Relaxed structures from a DFT study of these cases:
- an O vacancy with added F near the interface of orthorhombic Hf0.5Zr0.5O2(100) on amorphous Al2O3
- an O vacancy near the interface of orthorhombic Hf0.5Zr0.5O2(100) on amorphous Al2O3

They can include metastable forms and reference structures, such as a clean host or a free molecule. Learned potentials proposed many of the starting structures, and made any amorphous part.

A periodic cell (Al54FHf25O180Zr25, net moment 1 μB), relaxed in r2SCAN:
285
Lattice="11.3069 0 0 0.0483 11.343 0 0 0 24.4208" pbc="T T T"
O 6.198 1.592 0.087
O 7.109 3.965 0.057
O 3.622 8.184 0.106
O 7.517 8.694 0.104
O 4.487 10.772 0.086
O 1.397 3.406 0.166
O 4.689 4.479 0.211
O 8.622 6.121 0.157
O 10.078 10.082 0.375
O 8.95 2.171 0.463
O 11.128 6.45 0.509
O 1.807 10.986 0.521
Zr 6.419 11.099 0.94
Zr 4.142 6.387 1.047
Zr 1.912 1.645 1.14
Zr 8.865 4.26 1.151
Zr 11.098 8.32 1.227
Hf 1.077 5.068 1.416
Hf 9.869 0.621 1.542
Hf 5.541 3.044 1.454
Hf 7.545 7.219 1.499
Hf 3.25 9.735 1.456
O 3.788 1.821 1.797
O 8.168 10.948 1.955
O 10.654 4.027 2.057
O 1.548 8.597 2.057
O 5.929 6.163 2.216
O 9.439 7.926 2.412
O 0.411 1.14 2.493
O 2.796 5.641 2.521
O 5.087 10.217 2.466
O 7.31 3.414 2.558
O 6.067 1.218 2.691
O 3.865 8.003 2.726
O 1.63 3.399 2.783
O 8.37 5.677 2.792
O 10.571 10.281 2.852
O 0.37 6.408 3.091
O 7.09 8.543 3.1
O 2.643 10.944 3.116
O 9.389 1.769 3.2
O 4.874 3.938 3.212
Zr 4.352 0.648 3.72
Zr 8.8 9.666 3.706
Zr 11.147 2.896 3.784
Zr 2.114 7.436 3.785
Zr 6.587 5.137 3.865
Hf 7.555 1.853 4.068
Hf 3.071 4.09 4.111
Hf 9.88 6.381 4.074
Hf 5.323 8.666 4.087
Hf 0.803 10.906 4.095
O 3.171 2.026 4.622
O 0.939 8.866 4.636
O 7.712 11.125 4.614
O 10.001 4.348 4.652
O 5.434 6.624 4.685
O 0.145 1.286 5.13
O 2.408 5.831 5.121
O 9.212 8.108 5.089
O 4.685 10.401 5.126
O 6.936 3.539 5.181
O 5.797 1.315 5.353
O 1.31 3.558 5.411
O 8.091 5.845 5.385
O 3.549 8.139 5.379
O 10.368 10.382 5.427
O 8.845 2.032 5.816
O 4.344 4.301 5.836
O 11.126 6.576 5.809
O 6.621 8.859 5.799
O 2.081 11.085 5.838
Zr 1.961 1.792 6.419
Zr 8.744 4.093 6.412
Zr 4.22 6.378 6.405
Zr 11.007 8.643 6.401
Zr 6.509 10.919 6.389
Hf 9.987 0.627 6.721
Hf 5.486 2.876 6.739
Hf 0.965 5.154 6.721
Hf 7.759 7.44 6.715
Hf 3.255 9.708 6.751
O 6.077 6.275 7.243
O 3.794 1.716 7.298
O 10.581 4.005 7.3
O 1.536 8.579 7.291
O 8.332 10.813 7.282
O 0.457 1.121 7.746
O 2.726 5.675 7.705
O 7.248 3.433 7.754
O 9.523 7.959 7.762
O 5.055 10.197 7.809
O 6.185 1.155 7.998
O 8.446 5.684 8.004
O 3.905 7.963 8.005
O 10.652 10.214 8.037
O 1.613 3.4 8.055
O 9.397 1.808 8.461
O 4.891 3.992 8.489
O 0.37 6.291 8.46
O 7.153 8.528 8.465
O 2.677 10.786 8.515
Zr 11.105 2.885 9.049
Zr 6.601 5.189 9.009
Zr 2.129 7.377 9.007
Zr 4.433 0.553 9.073
Zr 8.841 9.736 9.077
Hf 9.878 6.417 9.341
Hf 0.829 10.809 9.309
Hf 7.595 1.899 9.384
Hf 3.102 3.976 9.382
Hf 5.362 8.606 9.419
O 5.349 6.557 9.838
O 3.177 1.95 9.946
O 0.897 8.776 9.913
O 7.803 11.239 9.947
O 10.077 4.412 10.014
O 2.426 5.708 10.241
O 0.145 1.196 10.31
O 7.037 3.639 10.336
O 9.281 8.134 10.427
O 8.043 5.945 10.564
O 4.615 10.317 10.592
O 5.734 1.423 10.693
O 1.283 3.465 10.723
O 3.468 8.049 10.681
O 10.353 10.42 10.669
O 6.782 8.926 11.014
O 8.897 2.108 11.14
O 4.345 4.229 11.241
O 11.076 6.63 11.222
O 1.999 10.872 11.249
Zr 1.881 1.536 11.524
Zr 4.06 6.266 11.643
Zr 11.057 8.729 11.639
Zr 6.502 10.895 11.638
Zr 8.602 4.21 11.661
Hf 0.761 5.036 11.88
Hf 7.857 7.442 11.94
Hf 10.002 0.707 12.053
Hf 3.382 9.54 12.143
Hf 5.314 2.714 12.255
O 5.879 6.896 12.343
O 8.472 10.779 12.638
O 10.417 4.137 12.685
O 2.278 5.956 12.725
O 3.4 1.953 12.783
O 0.376 1.633 12.925
O 1.426 8.579 12.856
O 7.09 3.412 12.978
O 8.287 5.775 13.13
O 6.07 0.921 13.205
O 9.567 8.166 13.186
O 5.201 9.729 13.278
O 10.927 10.365 13.319
O 3.751 7.68 13.441
O 9.426 1.967 13.886
O 1.339 3.884 13.889
Al 5.516 7.777 13.905
F 7.276 8.211 13.897
O 2.856 10.464 13.922
Al 10.957 2.968 13.95
Al 9.247 9.873 14.006
O 4.383 3.801 14.129
Al 2.057 7.157 14.082
Al 2.858 2.907 14.181
Al 7.921 2.712 14.348
Al 1.193 9.919 14.257
O 0.267 6.391 14.517
Al 6.489 0.245 14.778
Al 7.65 5.692 14.778
O 5.901 6.06 14.78
Al 10.119 7.366 14.773
Al 4.237 9.953 15.007
Al 4.445 5.157 15.208
O 7.969 10.525 15.174
O 1.631 8.428 15.335
O 8.105 4.108 15.431
Al 0.947 4.956 15.415
O 2.733 5.804 15.352
O 7.045 1.743 15.462
O 5.248 8.473 15.523
O 10.167 9.033 15.478
O 2.303 2.16 15.574
O 10.804 3.844 15.603
O 8.849 6.623 15.738
O 0.804 10.988 15.689
O 5.167 11.269 15.802
Al 1.659 0.939 16.538
O 3.273 9.96 16.536
Al 9.378 3.934 16.689
Al 11.101 9.955 16.679
Al 8.271 10.256 16.911
O 4.43 4.863 16.956
Al 6.107 8.123 17.027
Al 2.279 8.642 16.98
Al 7.336 1.935 17.16
O 1.168 5.214 17.237
O 9.084 2.28 17.311
O 7.848 8.61 17.324
O 6.642 6.427 17.432
Al 2.92 5.643 17.5
O 9.848 10.858 17.475
Al 4.383 11.014 17.486
O 7.322 0.233 17.705
Al 8.555 6.872 17.677
O 0.464 1.37 17.789
O 6.458 3.194 17.84
O 3.131 7.362 17.788
O 2.821 0.668 17.853
Al 5.934 4.822 17.902
O 0.808 9.175 17.883
O 5.348 9.409 17.946
O 9.021 5.071 17.988
O 10.345 7.169 18.244
Al 10.102 1.152 18.275
Al 0.21 5.852 18.592
O 5.098 0.326 18.982
Al 1.664 1.091 19.184
O 3.129 5.337 19.316
Al 0.069 8.325 19.328
Al 6.918 0.095 19.428
O 1.228 6.978 19.496
Al 5.019 9.202 19.63
O 5.871 4.912 19.667
O 7.996 6.801 19.709
O 10.212 2.132 19.797
O 1.693 2.845 19.758
O 10.861 4.745 19.793
Al 3.074 7.228 19.776
O 5.011 7.463 19.873
O 3.241 9.19 19.857
O 8.821 0.187 19.954
Al 9.053 5.133 19.965
O 0.546 11.191 19.999
O 9.844 8.9 20.142
O 6.835 1.617 20.343
O 4.466 2.826 20.34
O 8.123 3.703 20.315
Al 3.071 3.875 20.259
Al 6.323 6.434 20.333
O 6.438 10.024 20.347
Al 4.464 1.072 20.433
Al 0.101 3.213 20.423
O 2.787 0.535 20.502
Al 6.286 3.363 20.491
Al 8.613 1.983 20.63
Al 2.069 10.238 20.75
Al 10.265 10.591 20.66
O 0.84 8.932 20.98
Al 8.914 7.699 21.145
O 9.317 5.994 21.573
O 3.049 7.169 21.806
O 2.532 4.298 21.945
O 5.016 0.297 21.959
O 7.747 8.709 22.035
O 0.229 2.768 22.131
O 6.428 6.244 22.072
Al 6.335 10.303 22.099
O 6.25 3.503 22.294
O 8.752 2.054 22.394
O 0.47 6.349 22.44
Al 0.279 8.108 22.416
O 2.788 10.103 22.421
O 10.293 10.576 22.41
O 5.302 8.897 22.539
Al 2.132 5.903 22.645
Al 3.599 8.558 22.8
Al 1.805 2.984 22.923
O 9.872 7.991 22.902
Al 3.654 0.146 23.099
Al 6.591 7.778 23.103
Al 10.06 6 23.296
O 2.739 1.601 23.387
Al 7.323 2.481 23.419
Al 10.191 2.47 23.413
Al 6.053 4.971 23.402
Al 8.849 9.587 23.408
O 7.444 10.881 23.377
O 10.031 4.223 23.772
O 0.819 8.94 23.832
Al 0.25 10.683 23.821
O 11.142 1.103 24.236
O 5.917 6.684 24.323
O 2.414 5.84 24.375

A periodic cell (Al54FHf25O180Zr25, net moment 1 μB), relaxed in r2SCAN:
285
Lattice="11.3069 0 0 0.0483 11.343 0 0 0 24.4208" pbc="T T T"
O 6.199 1.594 0.088
O 7.109 3.968 0.06
O 3.622 8.187 0.107
O 7.52 8.696 0.105
O 4.487 10.775 0.087
O 1.398 3.409 0.166
O 4.69 4.481 0.211
O 8.623 6.124 0.158
O 10.079 10.085 0.377
O 8.947 2.173 0.462
O 11.128 6.452 0.51
O 1.807 10.989 0.523
Zr 6.419 11.102 0.941
Zr 4.143 6.39 1.047
Zr 1.912 1.649 1.141
Zr 8.865 4.263 1.152
Zr 11.098 8.322 1.228
Hf 1.077 5.071 1.415
Hf 9.869 0.624 1.543
Hf 5.542 3.047 1.454
Hf 7.545 7.223 1.5
Hf 3.25 9.738 1.458
O 3.788 1.824 1.797
O 8.168 10.951 1.956
O 10.654 4.03 2.057
O 1.547 8.601 2.058
O 5.93 6.167 2.217
O 9.44 7.93 2.414
O 0.412 1.143 2.495
O 2.796 5.645 2.522
O 5.087 10.221 2.468
O 7.311 3.418 2.56
O 6.068 1.221 2.692
O 3.865 8.007 2.728
O 1.631 3.402 2.781
O 8.37 5.681 2.793
O 10.571 10.286 2.855
O 0.37 6.411 3.093
O 7.09 8.546 3.102
O 2.642 10.945 3.119
O 9.389 1.772 3.201
O 4.874 3.942 3.211
Zr 4.351 0.653 3.721
Zr 8.8 9.67 3.708
Zr 11.147 2.9 3.784
Zr 2.112 7.441 3.786
Zr 6.586 5.141 3.865
Hf 7.555 1.856 4.069
Hf 3.07 4.095 4.11
Hf 9.879 6.385 4.076
Hf 5.323 8.671 4.088
Hf 0.802 10.91 4.099
O 3.167 2.03 4.618
O 0.936 8.87 4.639
O 7.711 11.127 4.616
O 9.999 4.351 4.652
O 5.433 6.629 4.686
O 0.144 1.29 5.135
O 2.407 5.836 5.123
O 9.211 8.112 5.091
O 4.684 10.406 5.128
O 6.937 3.543 5.183
O 5.797 1.32 5.351
O 1.307 3.564 5.405
O 8.09 5.849 5.386
O 3.548 8.145 5.38
O 10.366 10.386 5.431
O 8.842 2.032 5.821
O 4.344 4.306 5.833
O 11.124 6.58 5.812
O 6.619 8.863 5.803
O 2.079 11.089 5.841
Zr 1.955 1.799 6.417
Zr 8.742 4.096 6.414
Zr 4.22 6.382 6.404
Zr 11.006 8.649 6.405
Zr 6.507 10.924 6.39
Hf 9.985 0.628 6.73
Hf 5.489 2.882 6.737
Hf 0.963 5.157 6.72
Hf 7.757 7.443 6.716
Hf 3.256 9.714 6.753
O 6.076 6.277 7.243
O 3.795 1.721 7.285
O 10.58 4.005 7.298
O 1.537 8.584 7.292
O 8.328 10.813 7.29
O 2.727 5.677 7.708
O 0.458 1.127 7.756
O 7.25 3.434 7.76
O 9.521 7.963 7.766
O 5.056 10.204 7.812
O 6.177 1.162 8
O 1.616 3.404 8.044
O 8.445 5.687 8.003
O 3.905 7.969 8.006
O 10.655 10.219 8.043
O 9.389 1.801 8.47
O 4.89 4 8.482
O 0.368 6.292 8.462
O 7.152 8.522 8.472
O 2.678 10.802 8.518
Zr 11.106 2.884 9.046
Zr 6.601 5.189 9.01
Zr 2.125 7.385 9.005
Zr 4.416 0.575 9.059
Zr 8.845 9.731 9.078
Hf 9.876 6.408 9.344
Hf 0.829 10.82 9.329
Hf 7.588 1.896 9.394
Hf 3.099 3.993 9.369
Hf 5.362 8.605 9.419
O 5.347 6.559 9.838
O 3.188 1.964 9.928
O 0.895 8.778 9.916
O 7.754 11.216 9.948
O 10.058 4.399 10.009
O 2.427 5.719 10.242
O 0.095 1.201 10.336
O 7.013 3.633 10.345
O 9.279 8.124 10.428
O 8.037 5.937 10.565
O 4.66 10.338 10.583
O 5.743 1.398 10.705
O 1.28 3.473 10.707
O 3.471 8.062 10.678
O 10.339 10.412 10.674
O 6.78 8.921 11.026
O 8.861 2.094 11.155
O 4.341 4.233 11.235
O 11.076 6.622 11.222
O 2.001 10.865 11.255
Zr 1.873 1.547 11.505
Zr 4.06 6.273 11.641
Zr 11.055 8.722 11.639
Zr 8.596 4.201 11.665
Zr 6.524 10.896 11.667
Hf 0.765 5.034 11.884
Hf 7.859 7.436 11.941
Hf 10.017 0.713 12.058
Hf 3.381 9.55 12.134
Hf 5.312 2.725 12.241
O 5.881 6.885 12.347
O 8.461 10.762 12.638
O 10.418 4.132 12.679
O 2.284 5.959 12.726
O 3.417 1.942 12.766
O 0.372 1.632 12.938
O 1.425 8.576 12.857
O 7.077 3.422 12.987
O 8.291 5.772 13.133
O 6.104 0.919 13.209
O 9.568 8.161 13.189
O 5.211 9.751 13.267
O 10.924 10.364 13.319
O 3.755 7.692 13.438
O 9.418 1.972 13.886
O 1.342 3.884 13.883
Al 5.519 7.768 13.906
F 7.276 8.211 13.894
O 2.86 10.457 13.921
Al 10.955 2.968 13.951
Al 9.249 9.867 14.009
O 4.38 3.795 14.12
Al 2.061 7.16 14.082
Al 2.858 2.893 14.163
Al 1.195 9.918 14.254
Al 7.913 2.713 14.351
O 0.27 6.388 14.515
Al 6.496 0.25 14.793
Al 7.651 5.689 14.779
O 5.9 6.056 14.783
Al 10.122 7.362 14.774
Al 4.242 9.956 15.004
Al 4.445 5.146 15.206
O 7.975 10.529 15.179
O 2.737 5.804 15.35
O 1.632 8.427 15.336
O 8.106 4.107 15.435
Al 0.954 4.954 15.412
O 7.042 1.75 15.474
O 5.257 8.48 15.517
O 10.169 9.03 15.48
O 2.306 2.156 15.564
O 10.807 3.845 15.602
O 8.85 6.623 15.739
O 0.807 10.987 15.687
O 5.168 11.272 15.803
Al 1.663 0.939 16.533
O 3.277 9.958 16.535
Al 9.382 3.935 16.688
Al 11.106 9.954 16.678
Al 8.277 10.256 16.916
O 4.432 4.858 16.955
Al 6.111 8.124 17.025
Al 2.283 8.642 16.98
Al 7.34 1.938 17.169
O 1.172 5.214 17.235
O 9.089 2.281 17.314
O 7.852 8.61 17.326
O 6.642 6.428 17.433
Al 2.925 5.643 17.5
O 9.855 10.858 17.478
Al 4.385 11.014 17.486
O 7.327 0.234 17.708
Al 8.558 6.872 17.678
O 2.825 0.669 17.85
O 0.47 1.373 17.787
O 3.137 7.362 17.786
O 6.462 3.195 17.851
Al 5.935 4.823 17.904
O 0.812 9.175 17.883
O 5.351 9.409 17.945
O 9.024 5.072 17.989
O 10.348 7.169 18.244
Al 10.109 1.153 18.274
Al 0.214 5.852 18.591
O 5.101 0.326 18.982
Al 1.668 1.092 19.181
O 3.133 5.337 19.316
Al 0.073 8.325 19.328
Al 6.922 0.095 19.43
O 1.233 6.978 19.495
Al 5.021 9.203 19.629
O 5.873 4.914 19.67
O 7.999 6.803 19.709
O 10.216 2.131 19.797
O 1.696 2.846 19.758
O 10.865 4.746 19.793
Al 3.078 7.229 19.776
O 5.014 7.464 19.874
O 3.243 9.191 19.855
O 8.822 0.186 19.958
Al 9.057 5.134 19.965
O 0.549 11.192 19.997
O 9.848 8.901 20.142
O 6.838 1.617 20.344
O 4.469 2.827 20.342
O 8.127 3.703 20.315
Al 3.075 3.876 20.259
Al 6.326 6.436 20.335
O 6.439 10.024 20.348
Al 4.468 1.073 20.433
Al 0.105 3.213 20.423
O 2.791 0.536 20.5
Al 6.29 3.364 20.492
Al 8.616 1.983 20.631
Al 2.072 10.239 20.748
Al 10.268 10.592 20.661
O 0.843 8.933 20.979
Al 8.916 7.701 21.145
O 9.32 5.995 21.573
O 3.051 7.171 21.807
O 2.534 4.3 21.945
O 5.018 0.299 21.959
O 7.749 8.711 22.035
O 0.231 2.771 22.131
O 6.431 6.247 22.074
Al 6.337 10.305 22.1
O 6.256 3.504 22.296
O 8.756 2.055 22.394
O 0.472 6.352 22.44
Al 0.281 8.111 22.417
O 2.79 10.105 22.421
O 10.297 10.577 22.41
O 5.304 8.899 22.541
Al 2.134 5.905 22.645
Al 3.601 8.56 22.801
Al 1.808 2.987 22.922
O 9.874 7.993 22.903
Al 3.656 0.148 23.1
Al 6.593 7.78 23.104
Al 10.062 6.002 23.296
O 2.74 1.603 23.387
Al 7.33 2.482 23.424
Al 10.194 2.473 23.413
Al 6.055 4.973 23.402
Al 8.851 9.589 23.409
O 7.446 10.883 23.377
O 10.032 4.225 23.773
O 0.821 8.943 23.833
Al 0.252 10.685 23.823
O 11.143 1.107 24.238
O 5.918 6.687 24.325
O 2.415 5.843 24.375

A periodic cell (Al54FHf25O180Zr25, charge +1), relaxed in r2SCAN:
285
Lattice="11.3069 0 0 0.0483 11.343 0 0 0 24.4208" pbc="T T T"
O 6.199 1.586 0.091
O 7.104 3.96 0.059
O 3.618 8.183 0.105
O 7.508 8.702 0.111
O 4.483 10.772 0.087
O 1.394 3.405 0.169
O 4.687 4.476 0.214
O 8.617 6.123 0.154
O 10.073 10.088 0.376
O 8.952 2.171 0.468
O 11.123 6.45 0.514
O 1.801 10.985 0.527
Zr 6.418 11.087 0.93
Zr 4.137 6.384 1.042
Zr 1.906 1.642 1.138
Zr 8.861 4.259 1.143
Zr 11.091 8.323 1.22
Hf 1.071 5.066 1.412
Hf 9.864 0.62 1.539
Hf 5.537 3.038 1.452
Hf 7.538 7.217 1.494
Hf 3.242 9.732 1.452
O 3.782 1.815 1.805
O 8.162 10.946 1.963
O 10.647 4.028 2.063
O 1.538 8.594 2.06
O 5.921 6.167 2.221
O 9.434 7.924 2.413
O 0.403 1.137 2.496
O 2.79 5.638 2.523
O 5.079 10.212 2.467
O 7.303 3.411 2.562
O 6.061 1.212 2.699
O 3.856 7.998 2.727
O 1.625 3.393 2.784
O 8.363 5.674 2.79
O 10.567 10.275 2.855
O 0.365 6.398 3.101
O 7.084 8.539 3.105
O 2.634 10.938 3.122
O 9.381 1.763 3.209
O 4.868 3.934 3.215
Zr 4.341 0.645 3.712
Zr 8.793 9.663 3.697
Zr 11.136 2.894 3.776
Zr 2.103 7.432 3.779
Zr 6.581 5.131 3.856
Hf 7.546 1.847 4.066
Hf 3.062 4.088 4.104
Hf 9.871 6.377 4.066
Hf 5.314 8.66 4.078
Hf 0.794 10.9 4.092
O 3.162 2.022 4.628
O 0.93 8.862 4.644
O 7.705 11.118 4.624
O 9.989 4.343 4.659
O 5.427 6.618 4.692
O 0.136 1.281 5.136
O 2.401 5.827 5.128
O 9.203 8.101 5.089
O 4.676 10.395 5.125
O 6.926 3.535 5.189
O 5.788 1.309 5.366
O 1.295 3.556 5.408
O 8.08 5.839 5.383
O 3.538 8.134 5.381
O 10.353 10.377 5.435
O 8.832 2.026 5.83
O 4.331 4.294 5.843
O 11.114 6.571 5.817
O 6.608 8.854 5.809
O 2.072 11.082 5.844
Zr 1.939 1.79 6.402
Zr 8.735 4.089 6.406
Zr 4.214 6.372 6.397
Zr 10.997 8.636 6.395
Zr 6.497 10.908 6.378
Hf 9.971 0.62 6.721
Hf 5.481 2.879 6.732
Hf 0.957 5.151 6.715
Hf 7.752 7.429 6.703
Hf 3.252 9.703 6.738
O 3.776 1.71 7.3
O 10.571 3.996 7.308
O 6.069 6.263 7.25
O 1.527 8.588 7.301
O 8.307 10.818 7.308
O 2.721 5.665 7.715
O 0.444 1.111 7.753
O 7.244 3.417 7.769
O 9.508 7.955 7.764
O 5.043 10.204 7.812
O 6.141 1.157 8.029
O 8.438 5.675 8.002
O 3.899 7.961 8.005
O 10.634 10.205 8.046
O 1.603 3.392 8.051
O 9.386 1.782 8.487
O 4.885 3.982 8.493
O 0.366 6.293 8.464
O 7.149 8.512 8.471
O 2.678 10.798 8.521
Zr 4.385 0.586 9.042
Zr 11.094 2.881 9.045
Zr 6.596 5.176 9.008
Zr 2.119 7.389 9.002
Zr 8.822 9.722 9.075
Hf 9.871 6.405 9.334
Hf 0.811 10.818 9.301
Hf 7.577 1.89 9.396
Hf 3.083 4.012 9.357
Hf 5.362 8.593 9.406
O 5.344 6.551 9.836
O 3.177 1.968 9.931
O 0.908 8.795 9.926
O 10.06 4.395 10.015
O 7.722 11.205 9.963
O 2.426 5.731 10.244
O 0.153 1.196 10.323
O 7.001 3.618 10.364
O 9.286 8.123 10.42
O 4.727 10.342 10.536
O 8.038 5.928 10.561
O 5.731 1.371 10.712
O 1.288 3.478 10.72
O 3.491 8.078 10.677
O 10.335 10.426 10.668
O 6.792 8.915 11.028
O 8.873 2.078 11.151
O 4.34 4.232 11.238
O 11.074 6.626 11.224
O 2.057 10.905 11.221
Zr 1.887 1.559 11.527
Zr 4.063 6.276 11.637
Zr 11.051 8.725 11.64
Zr 8.603 4.202 11.667
Zr 6.533 10.89 11.697
Hf 0.766 5.042 11.893
Hf 7.864 7.429 11.937
Hf 10.014 0.709 12.068
Hf 3.389 9.558 12.129
Hf 5.328 2.745 12.236
O 5.884 6.873 12.342
O 8.463 10.763 12.64
O 10.42 4.122 12.681
O 2.291 5.97 12.719
O 3.42 1.954 12.77
O 1.437 8.598 12.838
O 0.394 1.628 12.928
O 7.097 3.408 12.99
O 8.291 5.766 13.13
O 6.121 0.912 13.215
O 9.571 8.161 13.186
O 5.213 9.766 13.211
O 10.925 10.367 13.311
O 3.763 7.707 13.43
O 9.439 1.956 13.884
O 1.354 3.885 13.872
Al 5.526 7.748 13.906
F 7.274 8.223 13.874
O 2.867 10.459 13.91
Al 10.971 2.967 13.958
Al 9.253 9.864 14.018
O 4.405 3.793 14.12
Al 2.074 7.161 14.081
Al 2.874 2.906 14.176
Al 1.2 9.919 14.258
Al 7.938 2.711 14.358
O 0.28 6.388 14.502
Al 6.505 0.264 14.814
Al 7.664 5.689 14.786
O 5.909 6.058 14.781
Al 10.134 7.363 14.776
Al 4.241 9.96 15.006
Al 4.455 5.145 15.212
O 7.98 10.532 15.18
O 2.747 5.801 15.33
O 1.643 8.429 15.326
O 8.132 4.109 15.431
Al 0.966 4.958 15.413
O 7.054 1.762 15.48
O 5.271 8.497 15.497
O 10.185 9.035 15.47
O 2.3 2.162 15.562
O 10.823 3.842 15.6
O 8.857 6.631 15.734
O 0.811 10.992 15.68
O 5.163 11.28 15.795
Al 1.659 0.946 16.538
O 3.278 9.96 16.529
Al 9.398 3.933 16.697
Al 11.109 9.963 16.679
Al 8.277 10.26 16.922
O 4.433 4.858 16.957
Al 6.114 8.129 17.018
Al 2.286 8.641 16.98
Al 7.349 1.947 17.18
O 1.18 5.223 17.231
O 9.097 2.282 17.32
O 7.854 8.613 17.32
O 6.644 6.431 17.422
Al 2.931 5.643 17.517
O 9.854 10.859 17.474
Al 4.382 11.017 17.488
O 7.322 0.238 17.703
Al 8.561 6.877 17.684
O 2.824 0.673 17.848
O 0.465 1.371 17.789
O 6.464 3.203 17.848
O 3.147 7.363 17.779
Al 5.937 4.83 17.907
O 0.816 9.178 17.877
O 5.35 9.412 17.936
O 9.031 5.076 17.986
O 10.352 7.176 18.238
Al 10.107 1.147 18.294
Al 0.216 5.859 18.589
O 5.1 0.323 18.983
Al 1.667 1.096 19.184
O 3.136 5.341 19.323
Al 0.075 8.33 19.326
Al 6.922 0.098 19.428
O 1.238 6.985 19.488
Al 5.024 9.208 19.623
O 5.873 4.919 19.67
O 7.999 6.805 19.705
O 10.221 2.141 19.805
O 1.698 2.851 19.757
O 10.869 4.754 19.792
Al 3.081 7.235 19.782
O 8.834 0.195 19.938
O 5.017 7.47 19.873
O 3.245 9.195 19.852
Al 9.06 5.137 19.966
O 0.548 11.193 19.993
O 9.847 8.903 20.141
O 6.843 1.619 20.341
O 4.472 2.828 20.337
O 8.127 3.708 20.315
Al 3.078 3.877 20.263
Al 6.326 6.44 20.337
O 6.446 10.024 20.343
Al 4.466 1.075 20.433
Al 0.109 3.222 20.427
O 2.789 0.539 20.502
Al 6.29 3.367 20.489
Al 8.62 1.991 20.632
Al 2.072 10.241 20.747
Al 10.27 10.593 20.66
O 0.842 8.935 20.978
Al 8.914 7.704 21.143
O 9.318 5.999 21.572
O 3.05 7.172 21.805
O 2.536 4.299 21.948
O 5.019 0.298 21.957
O 7.748 8.71 22.038
O 0.233 2.774 22.134
O 6.429 6.246 22.075
Al 6.337 10.303 22.096
O 6.25 3.502 22.293
O 8.752 2.055 22.397
O 0.469 6.353 22.441
Al 0.279 8.112 22.415
O 2.788 10.106 22.421
O 10.292 10.578 22.409
O 5.302 8.9 22.54
Al 2.131 5.905 22.643
Al 3.599 8.561 22.798
Al 1.809 2.986 22.925
O 9.873 7.994 22.908
Al 3.657 0.148 23.097
Al 6.588 7.779 23.104
Al 10.059 6.003 23.294
O 2.74 1.601 23.394
Al 7.319 2.478 23.416
Al 10.194 2.472 23.412
Al 6.053 4.97 23.401
Al 8.849 9.59 23.405
O 7.444 10.883 23.375
O 10.03 4.226 23.775
O 0.817 8.944 23.833
Al 0.248 10.686 23.819
O 11.143 1.105 24.237
O 5.915 6.684 24.327
O 2.41 5.839 24.375
